Simulation summary

Formula; System; Theory; Remark; H_rel (298 K, separated reactants as zero) [kJ/mol]
the reactant complex of the gas-phase protolysis MoF5 + CH3CH(CH3)OH → Mo(CH3CH(CH3)O)F4 + HF; doublet; ωB97M-V//ωB97X-D3(BJ); not checked against measurements; -109.9
initial complex of Ni(CH2CHCH2)2 with Ga(CH3)3 on the gas-phase ligand-exchange pathway to Ni(CH2CHCH2)(CH3) + Ga(CH2CHCH2)(CH3)2; singlet state; ωB97M-V//ωB97X-D3(BJ); not checked against measurements; -20.5
reactant complex of the gas-phase addition MoO2(acac)2 + CH3OH → MoO(CH3O)(acac)2(OH); "singlet; acac: acetylacetonate"; PBE0-D3(BJ)//ωB97X-D3(BJ); not checked against measurements; -33.7
reactant-side complex (gas-phase protolysis, Nb(CH3O)F4 + CH3OH → Nb(CH3O)2F3 + HF); singlet state; ωB97M-V//ωB97X-D3(BJ); not checked against measurements; -90.3
pre-reactive complex of the abstraction IrH(CO)4 + NH2 → Ir(CO)4 + NH3 in the gas phase; 2S+1 = 2; r2SCAN-D4//ωB97X-D3(BJ); "not checked against measurements; strong spin-orbit coupling is left out"; -9.0
initial complex of TiH2Br2 with AlH3 on the gas-phase ligand-exchange pathway to TiH3Br + AlH2Br; singlet state; ωB97M-V//ωB97X-D3(BJ); not checked against measurements; -149.2
initial complex of BCl(CH3)2 with Al(CH3)3 on the gas-phase ligand-exchange pathway to B(CH3)3 + Al(CH3)2Cl; singlet state; PW6B95-D3(BJ)//ωB97X-D3(BJ); not checked against measurements; -29.4
the product complex of the gas-phase ligand exchange In(CH3)3 + SnCl4 → In(CH3)2Cl + Sn(CH3)Cl3; singlet; PBE0-D3(BJ)//ωB97X-D3(BJ); not checked against measurements; -146.2
reactant complex of the gas-phase protolysis Cu(P(CH3)3)(acac) + N2H4 → Cu(P(CH3)3)(NH2NH) + Hacac; "singlet; Hacac: acetylacetone (enol), acac: acetylacetonate"; PW6B95-D3(BJ)//ωB97X-D3(BJ); not checked against measurements; -40.3
reactant complex of the gas-phase ligand exchange Ir(Me-amd)(CO)2 + Zn(C2H5)2 → Ir(C2H5)(CO)2 + Zn(Me-amd)(C2H5); "singlet; Me-amd: N,N'-dimethylacetamidinate"; r2SCAN-D4//ωB97X-D3(BJ); not checked against measurements; -47.1
reactant complex (RC) for the insertion reaction RuF5 + SiCl2 → Ru(SiCl2F)F4 in the gas phase; spin quartet; PBE0-D3(BJ)//ωB97X-D3(BJ); not checked against measurements; -152.7
the reactant complex of the gas-phase silylation MoBr4 + SiH2Cl2 → Mo(SiHCl2)Br3 + HBr; triplet; PW6B95-D3(BJ)//ωB97X-D3(BJ); not checked against measurements; -13.9
reactant-side complex (gas-phase protolysis, Sn(OH)2Cl2 + H2O → Sn(OH)3Cl + HCl); singlet state; PW6B95-D3(BJ)//ωB97X-D3(BJ); not checked against measurements; -49.4
initial complex formed by NiCl2 and SiHCl3 en route to Ni(SiCl3)Cl and HCl via gas-phase silylation; spin multiplicity 3; PBE0-D3(BJ)//ωB97X-D3(BJ); not checked against measurements; -33.3
the reactant complex of the gas-phase ligand exchange AlH(CH3)2 + Al(N(CH3)2)3 → Al(N(CH3)2)(CH3)2 + AlH(N(CH3)2)2; singlet; r2SCAN-D4//ωB97X-D3(BJ); not checked against measurements; -148.6
reactant-side complex (gas-phase protolysis, Ta(CH3)3Cl2 + HCOOH → Ta(HCOO)(CH3)3Cl + HCl); singlet state; ωB97M-V//ωB97X-D3(BJ); not checked against measurements; -39.8
the product complex of the gas-phase protolysis Ir(acac)3 + HI → Ir(acac)2I + Hacac; "singlet; Hacac: acetylacetone (enol), acac: acetylacetonate"; r2SCAN-D4//ωB97X-D3(BJ); not checked against measurements; -46.5
product complex (PC) of the gas-phase silylation reaction Zr(N(CH3)2)4 + SiH4 → Zr(N(CH3)2)3(SiH3) + HN(CH3)2; singlet state; PBE0-D3(BJ)//ωB97X-D3(BJ); not checked against measurements; 5.7
initial complex of MoH2Cl2 with AlH3 on the gas-phase ligand-exchange pathway to MoH3Cl + AlH2Cl; spin multiplicity 3; ωB97M-V//ωB97X-D3(BJ); not checked against measurements; -130.1
intermediate complex in the ligand exchange Ti(CH3)2Br2 + Al(CH3)3 → Ti(CH3)3Br + Al(CH3)2Br in the gas phase; in the singlet state, with the new bonds and those yet to be cleaved; PW6B95-D3(BJ)//ωB97X-D3(BJ); not checked against measurements; -41.2
post-reaction complex for the gas-phase ligand metathesis BH2CH3 + SiH4 → BH3 + SiH3CH3; singlet state; r2SCAN-D4//ωB97X-D3(BJ); not checked against measurements; -49.6
product complex of the gas-phase ligand exchange Al(CH3CH(CH3)O)(CH3)2 + GeH4 → AlH(CH3)2 + GeH3OCH(CH3)2; singlet state; PBE0-D3(BJ)//ωB97X-D3(BJ); not checked against measurements; 19.5
reactant-side complex (gas-phase protolysis, WO(CH3O)2Cl2 + CH3OH → WO(CH3O)3Cl + HCl); singlet state; PBE0-D3(BJ)//ωB97X-D3(BJ); not checked against measurements; -48.4
intermediate formed when PH3 oxidatively adds to Ni(CO)3 in the gas phase to afford NiH(PH2)(CO)3; in the singlet state, with the new bonds and those yet to be cleaved; PW6B95-D3(BJ)//ωB97X-D3(BJ); not checked against measurements; -12.8
product complex of the gas-phase silylation Pt(CH3)2(cod) + Si2Cl6 → Pt(SiCl3)(CH3)(cod) + SiCl3CH3; "singlet; cod: 1,5-cyclooctadiene"; PBE0-D3(BJ)//ωB97X-D3(BJ); not checked against measurements; -176.5
the reactant complex of the gas-phase reaction Ru(dmbd)(CO)2 + Si(CH3)(OSiH3)3 → Ru(Si(OSiH3)3)(dmbd)(CH3)(CO)2; "singlet; second reactant: a molecular model of a methyl; surface modeled: a low-k organosilicate; dmbd: 2,3-dimethylbutadiene"; PBE0-D3(BJ)//ωB97X-D3(BJ); not checked against measurements; -129.9
the product complex of the gas-phase ligand exchange PtF6 + SiH3N(CH3)2 → Pt(N(CH3)2)F5 + SiH3F; triplet; PW6B95-D3(BJ)//ωB97X-D3(BJ); "not checked against measurements; strong spin-orbit coupling is left out"; -400.9
intermediate of the gas-phase reaction Hf(CH3)2Cp2 + SiCl(OSiH3)3 → Hf(CH3)2CpCl + Si(OSiH3)3(cyclo[CHCHCHCHCH]); "singlet, whose only reacting bonds are the old Hf-C and the new Si-C; second reactant: a molecular model of a chloride; surface modeled: silica"; PBE0-D3(BJ)//ωB97X-D3(BJ); not checked against measurements; 119.2
reactant complex of the gas-phase protolysis Al(CH3CH(CH3)O)(CH3)2 + HBr → Al(CH3)2Br + CH3CH(CH3)OH; singlet state; r2SCAN-D4//ωB97X-D3(BJ); not checked against measurements; -35.8
reactant-side complex (gas-phase protolysis, MoO2Br2 + CH3SH → MoO2(CH3S)Br + HBr); singlet state; PW6B95-D3(BJ)//ωB97X-D3(BJ); not checked against measurements; -31.4
reactant complex of the gas-phase protolysis Pt(MeCp)(CH3)2(OH) + H2O → Pt(MeCp)(CH3)(OH)2 + CH4; singlet state; PBE0-D3(BJ)//ωB97X-D3(BJ); not checked against measurements; -41.4
intermediate of the gas-phase ligand exchange Nb((CH3)3CN)(N(CH3)2)3 + BCl3 → Nb((CH3)3CN)(N(CH3)2)2Cl + BCl2N(CH3)2; in the singlet state, with the new bonds and those yet to be cleaved; ωB97M-V//ωB97X-D3(BJ); not checked against measurements; -184.4